Calculated properties

1. Li₄Fe₃Cr₃Nb₂O₁₆ (Cm): r²SCAN+U other spins edge below the valence band top 0.43 eV, other spins edge above the conduction band bottom 0.38 eV
2. C10H20CuN2O6 (P21/c): r²SCAN+rVV10 other spins edge below the valence band top 0.14 eV, other spins edge above the conduction band bottom 2.35 eV
3. HgPuV₂O₈ (C2/m): r²SCAN+U other spins edge below the valence band top 0.63 eV, other spins edge above the conduction band bottom 0.78 eV
4. Rb₃MnBr₇ (P4/mbm): r²SCAN+U+rVV10 other spins edge below the valence band top 0.06 eV, other spins edge above the conduction band bottom 2.37 eV
5. YPuO2Te (I4mm): DFT (r2SCAN) other spins edge below the valence band top 1.02 eV, other spins edge above the conduction band bottom 0.90 eV
6. Tl₂UCl₆ (P2₁/c): r²SCAN+U other spins edge below the valence band top 1.13 eV, other spins edge above the conduction band bottom 0.88 eV
7. BaMnCl6 (C2/c): r²SCAN+U+rVV10 other spins edge below the valence band top 0.01 eV, other spins edge above the conduction band bottom 1.93 eV
8. InMo₄Se₈ (F4̄3m): DFT (r2SCAN) other spins edge below the valence band top 0.09 eV, other spins edge above the conduction band bottom 0.62 eV
9. NaCaVCl₆ (P3̄1c): r²SCAN+U+rVV10 other spins edge below the valence band top 0.79 eV, other spins edge above the conduction band bottom 1.24 eV
10. magnetoplumbite-type barium hexaferrite: r²SCAN+U other spins edge below the valence band top 0.36 eV, other spins edge above the conduction band bottom 0.33 eV
11. Li6Yb(BO3)3 (P21/c): DFT (r2SCAN) other spins edge below the valence band top 0.14 eV, other spins edge above the conduction band bottom 4.27 eV
12. Mn(PO₄)F (P1̄): r²SCAN+U other spins edge below the valence band top 0.07 eV, other spins edge above the conduction band bottom 1.65 eV
13. Ca₂Cu(PO₄)₂ (P1̄): r²SCAN+U other spins edge below the valence band top 0.40 eV, other spins edge above the conduction band bottom 2.69 eV
14. KVP₄O₁₂ (C2/m): r²SCAN+U other spins edge below the valence band top 1.55 eV, other spins edge above the conduction band bottom 1.24 eV
15. AgRhF₆ (P1̄): DFT (r2SCAN) other spins edge below the valence band top 0.33 eV, other spins edge above the conduction band bottom 2.14 eV
16. NiNpMoO₆ (P3̄1c): r²SCAN+U other spins edge below the valence band top 0.91 eV, other spins edge above the conduction band bottom 0.62 eV
17. Li₄Co₃OF₁₁ (P1): r²SCAN+U other spins edge below the valence band top 0.08 eV, other spins edge above the conduction band bottom 0.59 eV
18. RbCoTeO₆ (P312): r²SCAN+U other spins edge below the valence band top 0.36 eV, other spins edge above the conduction band bottom 0.39 eV
19. RbGdF₄ (P4/mmm): DFT (r2SCAN) other spins edge below the valence band top 0.25 eV, other spins edge above the conduction band bottom 0.61 eV
20. TlHg₂UF₆ (Fm3̄m): r²SCAN+U other spins edge below the valence band top 0.07 eV, other spins edge above the conduction band bottom 0.07 eV
21. Rb₃MnF₇ (P4/mbm): r²SCAN+U other spins edge below the valence band top 0.00 eV, other spins edge above the conduction band bottom 0.60 eV
22. C34H32Cl4CuN6O2 (P-1): r²SCAN+rVV10 other spins edge below the valence band top 0.62 eV, other spins edge above the conduction band bottom 2.05 eV
23. K₂CuCl₄·2H₂O (P4₂/mnm): r²SCAN+U other spins edge below the valence band top 0.27 eV, other spins edge above the conduction band bottom 3.38 eV
24. YCrMoO₆ (P3̄1c): r²SCAN+U other spins edge below the valence band top 1.34 eV, other spins edge above the conduction band bottom 0.17 eV
25. Ca5Cr3O12Cl (P63): r²SCAN+U other spins edge below the valence band top 0.03 eV, other spins edge above the conduction band bottom 0.04 eV
26. Li₂CaNiF₆ (R3): r²SCAN+U other spins edge below the valence band top 0.20 eV, other spins edge above the conduction band bottom 1.03 eV
27. K4CrO4 (P-1): r²SCAN+U other spins edge below the valence band top 2.08 eV, other spins edge above the conduction band bottom 0.05 eV
28. C₃₂H₃₂CuN₂O₁₀ (P1̄): r²SCAN+rVV10 other spins edge below the valence band top 0.57 eV, other spins edge above the conduction band bottom 0.03 eV
29. Mn3O2F4 (Pmn21): r²SCAN+U other spins edge below the valence band top 1.71 eV, other spins edge above the conduction band bottom 2.75 eV
30. K2PuCl6 (C2/m): r²SCAN+U other spins edge below the valence band top 0.52 eV, other spins edge above the conduction band bottom 1.11 eV
31. Ba₂AlAmO₅ (P2₁): DFT (r2SCAN) other spins edge below the valence band top 2.78 eV, other spins edge above the conduction band bottom 1.32 eV
32. VP₂O₇ (P2₁/c): r²SCAN+U other spins edge below the valence band top 1.13 eV, other spins edge above the conduction band bottom 0.80 eV